Calculations on a neutral missing Cu atom (VCu) in CuAg2Mo2 in I4mm, tetragonal (25-atom cell) with GGA-PBE yield a N(E) within ~0.4 eV of E_F of 0.739 states/eV per atom.
With r²SCAN, we obtain for N substituting for C in tetragonal LaC2 in I4/mmm (1 in 16) a N(E) within ~0.4 eV of E_F of 0.325 states/eV per atom.
With GGA-PBE, we obtain for a neutral missing Ni atom (VNi) in NiRu in R-3m, rhombohedral (32-atom cell) a N(E) within ~0.4 eV of E_F of 1.387 states/eV per atom.
With GGA-PBEsol, we obtain for Ni9PtMn2 in P4/mmm, tetragonal a N(E) within ~0.4 eV of E_F of 1.244 states/eV per atom, a near-E_F spin polarization of -26.98 % and a max. atomic spin moment m_s of 3.225 μB.